Simulation summary

aqueous cleavage of the Si-O bond of Si(CH3)3-OSi(OH)3 (a cluster model of a silylated oxide or low-k film) by HF, 3 further explicit waters, etchant at 1 mol/L, associative path by r²SCAN-D4/SMD//B3LYP-D4 (remark: this method missed its lab check; the change with temperature is unreliable) → log10 of the pseudo-first-order Eyring rate constant per bond in s⁻¹ at 80 °C and 1 mol/L etchant -5.1
amorphous InGaZnO4 of low density (5.53 g/cm³), O atom (bonded to 1 In, 1 Ga and 2 Zn; 3.76 Å from the defect) at an O vacancy holding one H (charge +1; as H on metal; the missing O was bonded to 1 Ga and 2 Zn; nearest metals Ga at 1.7 Å, Zn at 2.0 Å, Ga at 3.0 Å, Zn at 3.1 Å and Ga at 3.7 Å) by HSE06 on r²SCAN geometries (remark: such values missed their lab check; a learned potential made the glass) → nuclear quadrupole coupling constant C_Q of ¹⁷O 2.45 MHz
gaseous WMe5, name: pentamethyltungsten by ωB97M-V//ωB97X-D3(BJ) → energy change on structural relaxation of the cation after vertical ionization -0.19 eV
dissociation of SiI2OC(CH3)(CHC(CH3)(O))* into acac* and SiI2* on Ru/Si-terminated RuSi(110) (CsCl structure), acac: acetylacetonate by optB88-vdW//rev-vdW-DF2 (remark: the same calculation in rev-vdW-DF2 missed its lab check) → energy barrier for the surface reaction from the adsorbed initial state 0.94 eV
low-quartz SiO2 (0001) surface covered with geminal silanols at 9.7 OH groups per nm², etch step (*O)2SiF2 + H2S(g) → (*O)SiF2(SH) + *OH (H2S breaking the Si-O back bond), 1.44 nm² cell by r²SCAN+rVV10 → Si–S distance of the newly created bond at the product geometry 2.11 Å, O–H distance of the newly created bond at the product geometry 0.97 Å
gallium mononitride, Mn-on-Ga substitution (MnGa), net spin 4 μB at charge 0 and 5 μB at charge -1 by r2SCAN (remark: this method missed its lab check) → (0/1-) level relative to the valence band maximum 1.42 eV, (0/1-) level's depth below the conduction band minimum 0.94 eV [lab value: GaN (P63mc): defect level above the valence band = 1.8 eV (for Mn, acceptor ionization energy), defect level below the conduction band = 1.9 eV (film, for Mn, acceptor, optical absorption threshold)]
reaction C2H6* → 2 CH3* on Si-terminated C54-TiSi2(111) by RPBE//rev-vdW-DF2 (remark: the reactant is unbound in this method, so this means little) → energy barrier for the surface reaction from the adsorbed initial state 2.67 eV
sinoite (disilicon dinitride oxide), Sb-on-Si substitution (SbSi), in its lowest form at each charge by DD-r²SCAN (remark: not checked against measurements) → (0/1-) level relative to the valence band maximum 4.31 eV, pressure coefficient of ε(0/-1) − EV 29 meV/GPa, pressure coefficient of the (0/-1) transition level relative to the conduction band, as depth below the CBM 35 meV/GPa
gas-phase dissociation FeCpH(CO)2 → FeCpH(CO) + CO by B2GP-PLYP-D3(BJ)//ωB97X-D3(BJ) (remark: not checked against measurements) → bond cleavage energy at 0 K 2.70 eV
MoOCl3 on B/Mo(110) at an B precoverage of 23.2 atoms/nm², 1.12 nm² cell by r²SCAN+rVV10//rev-vdW-DF2 (remark: the same calculation in rev-vdW-DF2 missed its lab check on clean surfaces; an adsorbed state may be short-lived; it may split as it lands) → shift in adsorption energy vs. the clean surface (positive if weaker) 2.32 eV
(111) face of Si with one Si–H bond per top-layer atom, ordered monolayer of the alkene C10H20 (Si-H* + R-CH=CH2 → Si-CH2CH2R*, R = octyl), 3.13 molecules per nm², 2 per cell by BEEF-vdW on rev-vdW-DF2 geometries (remark: this kind of calculation missed its lab check; such changes were mostly too negative) → work function change upon coating (vacuum level shift, no band bending) -0.68 eV
amorphous In-Ga-Zn oxide (In:Ga:Zn = 2:3:1), In atom (neighbours O at 2.10, 2.12, 2.13, 2.25 and 2.27 Å; nearest metal Ga at 3.09 Å; 4.74 Å from the defect) at an O vacancy (charge +1; the missing O was bonded to 1 In, 1 Ga and 1 Zn; nearest metals In at 1.9 Å, Zn at 2.3 Å, Ga at 2.6 Å, In at 3.0 Å and In at 3.2 Å) by r2SCAN (remark: not checked against measurements; a learned potential made the glass; this method's Ga and In couplings were 30 to 70% too small in two measured radicals; the isotropic part lacks core polarization; this form is never the stable one in HSE06) → Fermi contact term for ¹¹⁵In 83.5 MHz, principal value of A(¹¹⁵In) with the smallest magnitude 82.2 MHz, middle eigenvalue of the In-115 hyperfine matrix (ordered by magnitude) 82.3 MHz, largest-magnitude principal value of the ¹¹⁵In hyperfine tensor 86.1 MHz
wurtzite beryllium monoxide, P in an interstitial position (P_i) by r2SCAN (remark: the spin is unsure; a lower state may be missing; the guest may have taken a host atom's site) → no. of unpaired e⁻ (charge +3) 0.0, no. of unpaired e⁻ (charge -3) 0.0
gas-phase reaction HN(CH3)2 → CH3NCH2 + H2 by optB88-vdW//PBE0-D3(BJ) (remark: the same calculation in ωB97M-V missed its lab check on main-group barriers) → enthalpy of activation at 298 K for a single step 388.5 kJ mol⁻¹
H3PO4-assisted hydrolysis of the Si–H bond of the silicon cluster model Si(SiH3)3-H in aqueous solution, 3 further explicit waters, etchant at 1 mol/L, direct path with no adduct by LC-ωPBE-D3(BJ)/SMD//B3LYP-D4 (remark: this method missed its lab check) → effective activation Gibbs energy at 25 °C (maximum rise above the lowest preceding minimum, reactants included) 144.3 kJ mol⁻¹, log10 of the pseudo-first-order Eyring rate constant per bond in s⁻¹ at 25 °C and 1 mol/L etchant -12.5
dissociation of adsorbed H2 into 2 adsorbed H atoms on Ir(111) at a Si precoverage of 16.5 nm⁻², 1.03 nm² cell by rev-vdW-DF2 (remark: this method missed its lab check on clean surfaces' barriers; the surface itself rearranges; the layer has a lower arrangement that the search missed; the layer is metastable) → energy barrier for the surface reaction from the adsorbed initial state 0.74 eV
hydroxylated monoclinic HfO2(-111), with 2.3 terminal OH and 2.3 bridging OH per nm², O atom (bonded to H and C, and to Hf of the surface; donating an H bond to O) of intact adsorbed acetylacetone (enol), coverage 0.76 per nm² by r²SCAN on r²SCAN+rVV10 geometries (remark: at best metastable, as a reacted form is lower; a bond of the surface opens) → Bader charge on O in the ground state -1.25 e, net Bader charge of the core-ionized oxygen atom, core-hole charge included -0.80 e, increase in the adsorbate's Bader electron population with the core hole (an overestimate of the charge transfer) 0.26
InGaZnO4 (R3m) with Mg on 25% of the Zn sites (3.1×10²¹ cm⁻³), crystal with Ga and Zn in separate layers, periodic array of neutral dopants, at the undoped r2SCAN lattice, no spin-orbit coupling by HSE06 on r²SCAN geometries (remark: not checked against measurements) → electron–dopant scattering potential (rms matrix element × cell volume) for states 1.12 Å⁻¹ apart and 2.69 eV from the band edge 8 eV Å³
a free-standing (110) film of 12 cation layers cut from polar orthorhombic (Pca21) ZrO2, polar axis c, bare by one-shot HSE06 on r²SCAN+rVV10 orbitals and geometries (remark: not checked against measurements) → specific surface energy (mean of both faces) 1.53 J/m2, energy with respect to the bulk monoclinic (P21/c) phase 358.8 meV per cation, parent bulk phase energy with the monoclinic (P21/c) bulk set to zero 62.4 meV per cation
non-crystalline In–Ga–Zn oxide with [In]:[Ga]:[Zn] = 5:1:3, In atom (bonded to 6 O; 3.68 Å from the defect) at an O vacancy holding one H (charge +1; as H on metal; the missing O was bonded to 1 Ga and 2 Zn; nearest metals Ga at 1.8 Å, Zn at 2.0 Å, Zn at 2.3 Å, Zn at 2.9 Å and Zn at 3.2 Å) by HSE06 on r²SCAN geometries (remark: such values missed their lab check, which had only other elements; a learned potential made the glass) → ¹¹⁵In quadrupolar coupling constant C_Q 290 MHz
clean Cu(111), reaction [C2H5S]* + Ru(tmm)(CO)3 → [C2H5S]Ru(tmm)(CO)2* + CO (Ru(tmm)(CO)3 = tricarbonyl(trimethylenemethane)ruthenium) at a full inhibitor layer of ethanethiol (bound by EtSH → C2H5S* + ½ H2; 6.1 per nm²), less one molecule per cell,, 1.48 nm² cell, gas at 10 Pa by transition-state theory on r²SCAN+rVV10 (remark: not checked against measurements; from a constrained structure, not a true saddle; with estimated vibrations) → lg(r_net / s⁻¹) per site, competing pathways excluded, T = 150 °C -18.5, lg(r_net / s⁻¹) per site, competing pathways excluded, T = 250 °C -15.1, lg(r_net / s⁻¹) per site, competing pathways excluded, T = 350 °C -12.7
non-crystalline In–Ga–Zn oxide with [In]:[Ga]:[Zn] = 1:2:1, Ga atom (bonded to 4 O; 3.86 Å from the defect) at interstitial H (charge -1; as a hydroxyl; nearest metals Ga at 2.4 Å, In at 2.5 Å, Ga at 3.0 Å, In at 3.3 Å and Ga at 3.3 Å) by HSE06 on r²SCAN geometries (remark: such values missed their lab check; a learned potential made the glass; metals trap two of the electrons, and in HSE06 such forms are almost never as stable as charge +1; includes a lasting rearrangement of the glass) → ⁷¹Ga QCC (C_Q) 19.6 MHz
4H-SiC [P63mc], F on C's site, 4H polytype, charge +2, spin 1/2, on the quasi-cubic site of C, about Cs symmetry, nucleus: Si with 4 C at 1.87 to 1.89 Å, 3.08 Å from the atom with the most spin by DD-PBE0 on HSE06 geometries (remark: this charge is never the stable one) → atomic spin population (Voronoi partitioning) 0.010 electrons
bare Ru(0001), C atom (bonded to H and 2 C; one of 3 alike) of intact adsorbed benzene, coverage 0.99 per nm² by PBEsol ΔSCF on r²SCAN+rVV10 geometries (remark: its lab check passed, but had no case like this) → binding energy Eb of the carbon 1s level with respect to the Fermi energy after calibration to one experimental line 284.60 eV
gas-phase reaction MoO2Br2 + H2 → MoO2HBr + HBr by ωB97M-V//PBE0-D3(BJ) (remark: not checked against measurements) → molar enthalpy of reaction, Δ_rH_m, at 298 K 117.8 kJ mol⁻¹, ΔrG (298 K, 1 bar) 107 kJ mol⁻¹, ΔrG (500 K, 1 bar) 100 kJ mol⁻¹, ΔrG (700 K, 1 bar) 94 kJ mol⁻¹
gas-phase dissociation 1,3,5-C6H3F3⁺ → C6H3F2 (SMILES Fc1c[c]cc(F)c1) + F⁺, parent molecule: 1,3,5-trifluorobenzene by ωB97M-V//ωB97X-D3(BJ) (remark: not checked against measurements) → ΔE_diss(0 K) 13.47 eV
amorphous indium-zinc oxide (2:1 In:Zn), Zn atom (bonded to 4 O at 1.94 to 2.00 Å), defect-free, quenched sample 1 by HSE06 on r²SCAN geometries (remark: such values missed their lab check; a learned potential made the glass; the sign means little, as η is near 1) → C_Q(⁶⁷Zn) -20.4 MHz
clean (110) surface of GaAs, Zn atom (in C2H5Zn; bonded to C, and to As of the surface) of reacted ZnEt2 (split into C2H5Zn (on As) and C2H5 (on Ga)), coverage 0.74 per nm² by r²SCAN ΔSCF on r²SCAN+rVV10 geometries (remark: its lab check passed, but had no case like this; its calibration, in a metal, may not carry over; other products may be lower) → Zn 2p3/2 XPS peak position on a binding-energy scale zeroed at the adsorbate-free surface's vacuum level and calibrated with one measured line 1027.39 eV
2×2 adatom structure of clean Si(111), neutral Al atom on Si's site, 1.54 nm² cell by r²SCAN+rVV10 (remark: the reference has a trapped carrier, so it depends on that one's depth) → mean length of the Al atom's bonds to the host (in an adatom's place) 2.54 Å, mean length of the Al atom's bonds to the host (in the top atomic layer (a site that bears an adatom)) 2.51 Å, mean length of the Al atom's bonds to the host (in the top atomic layer (a threefold site)) 2.37 Å, mean distance from Al in the second atomic layer to its bonded host neighbours 2.45 Å, average bond distance ⟨r⟩ to the surrounding host atoms for Al in the third atomic plane 2.45 Å, mean Al-host bond distance (Al in the 6th atomic layer) 2.42 Å
aqueous conversion of [Ba(C2H6O7P2)(H2O)6] (distorted capped square antiprismatic, singlet, ligand bound by 1 alcohol OH and 2 phosphoryl O, protonated at coordinated alcohol O and phosphoryl O ×2) to [Ba(C2H6O7P2)(H2O)7] (capped square antiprismatic, singlet, ligand bound by 2 phosphoryl O, protonated at alcohol O and phosphoryl O ×2), balanced by liquid water; ligand, in any protonation state: 1-hydroxyethane-1,1-diphosphonate by ωB97M-V/SMD//B3LYP-D4 with no outer waters (remark: not checked against measurements) → standard Gibbs free energy change at 25 °C 17.2 kJ mol⁻¹
Ni(CH3CH(CH3)NCHCHNC(CH3)CH3)(iPr-dad) adsorbed on Ni(111), iPr-dad: 1,4-diisopropyl-1,4-diazabutadiene by RPBE//rev-vdW-DF2 (remark: the same calculation in rev-vdW-DF2 missed its lab check) → E_form using solid Ni and CH4, NH3 and H2 gases as references 20.55 eV
non-crystalline In–Ga–Zn oxide with [In]:[Ga]:[Zn] = 4:2:3, O atom (bonded to 2 In, 1 Ga and 1 Zn at 1.87 to 2.30 Å), defect-free, quenched sample 6 by r²SCAN with semicore states (remark: such values missed their lab check; a learned potential made the glass) → nuclear quadrupole coupling constant C_Q of ¹⁷O -2.02 MHz